Simulation summary

compound; space group; system; method; remark; result
Ca2P2S6; P21/c, No. 14; CB electrons; r²SCAN with spin–orbit coupling; -; "highest power factor over relaxation time (300 K) 14 ×10¹⁰ W/(m K² s); highest power factor over relaxation time (600 K) 24 ×10¹⁰ W/(m K² s); highest power factor over relaxation time (900 K) 29 ×10¹⁰ W/(m K² s)"
BiAlO3; Pcca; electrons; r²SCAN with spin–orbit coupling; -; "highest power factor over relaxation time (300 K) 2.7 ×10¹⁰ W/(m K² s); highest power factor over relaxation time (600 K) 7.1 ×10¹⁰ W/(m K² s); highest power factor over relaxation time (900 K) 12 ×10¹⁰ W/(m K² s)"
CaP3; P-1, No. 2; CB electrons; HSE06 with spin–orbit coupling; -; "highest power factor over relaxation time (with a coefficient of at least 100 microvolt per K, 600 K) 5.1 ×10¹⁰ W/(m K² s); highest power factor over relaxation time (with a coefficient of at least 100 microvolt per K, 900 K) 10 ×10¹⁰ W/(m K² s)"
CuNb13O33; C2/m, No. 12; free holes; r²SCAN with spin–orbit coupling; "The undoped crystal's own electrons and holes change the coefficient by 10 μV/K or more up to 10¹⁹ per cm³ at 900 K, and the second set's often at heavier doping and lower temperature too. Those values, of which some even have their sign reversed, hang on the gap, and on giving electrons and holes the same relaxation time. r2SCAN usually makes a gap too narrow. HSE06 gives these bands a gap of 1.96 eV; The holes are so heavy that they may hop rather than move in bands, which the calculation assumes"; "highest power factor over relaxation time (300 K) 2.5 ×10¹⁰ W/(m K² s); highest power factor over relaxation time (600 K) 3.0 ×10¹⁰ W/(m K² s); highest power factor over relaxation time (900 K) 3.2 ×10¹⁰ W/(m K² s)"
Li14P2O3N6; P-3; electrons; HSE06 with spin–orbit coupling; -; highest power factor over relaxation time (with a coefficient of at least 100 microvolt per K, 300 K) 14 ×10¹⁰ W/(m K² s)
AgCuZrTe3; C2/m, No. 12; free holes; HSE06 with spin–orbit coupling; -; "highest power factor over relaxation time (with a coefficient of at least 100 microvolt per K, 300 K) 3.4 ×10¹⁰ W/(m K² s); highest power factor over relaxation time (with a coefficient of at least 100 microvolt per K, 600 K) 12 ×10¹⁰ W/(m K² s)"
Mg2ZnMoO6; R3, No. 146; CB electrons; HSE06 with spin–orbit coupling; -; "highest power factor over relaxation time (300 K) 30 ×10¹⁰ W/(m K² s); highest power factor over relaxation time (600 K) 33 ×10¹⁰ W/(m K² s); highest power factor over relaxation time (900 K) 28 ×10¹⁰ W/(m K² s)"
K3ScSi2O7; P63/mmc, No. 194; free holes; HSE06 with spin–orbit coupling; -; "highest power factor over relaxation time (300 K) 7.7 ×10¹⁰ W/(m K² s); highest power factor over relaxation time (600 K) 16 ×10¹⁰ W/(m K² s); highest power factor over relaxation time (900 K) 26 ×10¹⁰ W/(m K² s)"